[DFT-r2SCAN] orthorhombic Ti₅TaAlSnO in Pmn2₁, No. 31, (2 1 2) face: surface energy = 1.81 J m-2
[DFT-r2SCAN] Cu11Au7Si2 in C2/m, (100) surface: surface energy = 1.08 J m-2
[DFT-r2SCAN] trigonal Zr₃₀BeIn₄CBi₁₈ in P31m, No. 157, (10-11) face: surface energy = 1.17 J m-2
[DFT-r2SCAN] hexagonal SmPd₂Al₃ intermetallic in P6/mmm, No. 191, (11-21) face: surface energy = 1.57 J m-2
[DFT-r2SCAN] tetragonal lanthanum platinum boride La₁₅Pt₄₄B₁₆ in P4/mmm, No. 123, (0 0 1) face: surface energy = 1.23 J m-2
[DFT-r2SCAN] Ca7Al4Ge6 in Cmmm, (010) surface: surface energy = 0.53 J m-2
[r2SCAN+rVV10] monoclinic GdCuCd₇Zn₇Te₈Se₈ in Cm, No. 8, (1 1 -3) face: surface energy = 0.44 J m-2
[DFT-r2SCAN] monoclinic BiAl(AsO₃)(BO₃) in P2₁, No. 4, (0 0 1) face: surface energy = 0.60 J m-2